Simulation summary

We ran ωB97X-D3(BJ) on gaseous CuH2 (name: copper dihydride) and found that its copper–hydrogen distance (centre to ligand) is 1.518 Å and its ∠H–Cu–H is 121 deg.
When gaseous CuHF⁺ (singlet, rearranged, cation of: fluorohydridocopper) is calculated with ωB97X-D3(BJ), the Cu–H interatomic distance is 2.827 Å, the Cu–F interatomic distance is 2.062 Å and the θ_F-Cu-H is 13 deg.
When the gas-phase ligand exchange CuI + BH3 → CuH + BH2I is calculated with ωB97X-D3(BJ), the r_Cu–H (new bond in product 1) is 1.49 Å, the first-product Mayer bond order for the newly created Cu–H bond is 1.02, the Cu Hirshfeld charge (first product) is 0.20 e, the B–I internuclear separation for the new bond in the second-listed product is 2.10 Å, the MBO of the newly formed B–I bond in product 2 is 1.36 and the net charge on B in the second product from Hirshfeld population analysis is 0.12 e.